Computed values

SrHg<sub>3</sub>Ti<sub>4</sub>O<sub>12</sub> (strontium mercury titanium oxide) (space group R3) / r²SCANh / calculated smallest direct gap 3.24 eV / calculated SOC-corrected band gap 3.14 eV / volumetric mass density 7.79 g/cc / formation energy ΔE<sub>cp</sub> relative to the most competing phases 39 meV atom⁻¹
SmRh3O6 (space group C2/m) / r²SCAN / volumetric mass density 7.21 g/cc / formation energy ΔE<sub>cp</sub> relative to the most competing phases 54 meV atom⁻¹
YNbB4 (space group Pbam), (110) surface / r²SCAN / E<sub>vac</sub> − E<sub>F</sub> 3.79 eV
MgZn7Pd2O10 (space group P-4m2) / r²SCAN / cell volume per atom 12.0 Å³/atom
MgAl<sub>4</sub>S<sub>7</sub> (magnesium aluminum sulfide) (space group F-43m) / r²SCAN / cell volume per atom 23.6 Å³/atom
Ir2Ga3 (space group P-4c2) / r²SCAN / degree of current spin polarization (negative when minority-spin dominated) 0.00 % / minimum plasma frequency over all directions 2.83 eV / maximum plasma frequency over all directions 3.41 eV / electron mean free path–resistivity product λρ_0 20.1 10⁻¹⁶ Ω m² / product of bulk resistivity and mean free path along the most favourable axis 16.3 10⁻¹⁶ Ω m² / ρ<sub>0λ</sub> along the worst transport axis 22.7 10⁻¹⁶ Ω m²
RbCuSe (space group P-6m2), (11-22) surface / r²SCAN+rVV10 / surface energy γ 0.42 J m-2
TiTaO<sub>4</sub> (titanium tantalum oxide) (space group P2<sub>1</sub>/c) / r²SCAN+U / average linear thermal expansion coefficient at 300 K from r2SCAN+U in the full quasi-harmonic approximation 3.8 10⁻⁶/K / proportion of the positive part of the thermal expansion coefficient α at 300 K cancelled by phonons with Grüneisen parameter γ < 0, from r2SCAN with a Hubbard U correction 11 % / r2SCAN+U lattice thermal conductivity divided by linear CTE at 300 K 2.92 MW/m
Li<sub>2</sub>WO<sub>4</sub> (dilithium tungstate) (space group C2) / r²SCANh / calculated band-gap energy 4.37 eV [experiment: Li2WO4 (R-3): optical gap = 4.1 eV (direct allowed Tauc fit, UV-Vis Kubelka-Munk Tauc plot)]
PdPtBe<sub>4</sub> intermetallic (space group Pmn2<sub>1</sub>) / r²SCAN / calculated band-gap energy 0.00 eV
ZrNb2C3 (space group P63/mmc), (10-10) surface / r²SCAN / E<sub>vac</sub> − E<sub>F</sub> 3.79 eV
Os<sub>4</sub>Al<sub>7</sub>Ge (osmium aluminum germanide) (space group P4mm) / r²SCAN / volumetric mass density 10.19 g/cc / formation energy ΔE<sub>cp</sub> relative to the most competing phases 65 meV atom⁻¹ / cohesion energy 5.62 eV atom⁻¹ / N(E<sub>F</sub>) 0.32 per eV per atom
Co<sub>3</sub>AlO<sub>6</sub> (cobalt aluminum oxide) (space group I4<sub>1</sub>/amd) / r²SCAN / volumetric mass density 5.34 g/cc / formation energy ΔE<sub>cp</sub> relative to the most competing phases 65 meV atom⁻¹ / cohesion energy 5.24 eV atom⁻¹
Sc<sub>3</sub>Ti<sub>4</sub>Ge<sub>2</sub>N<sub>10</sub> (space group R-3m) / r²SCAN / electrical resistivity due to phonon scattering at 300 K in the direction of highest conductivity (r²SCAN plus any spin-orbit coupling correction) 27.40 μΩ-cm
CaFe2O4-type NaAlGeO<sub>4</sub> / HSE06 / net spin moment 0.00 Bohr magnetons per atom
(201) AsSF surface (space group P2<sub>1</sub>2<sub>1</sub>2<sub>1</sub>) / r²SCAN+rVV10 / surface energy γ 0.20 J m-2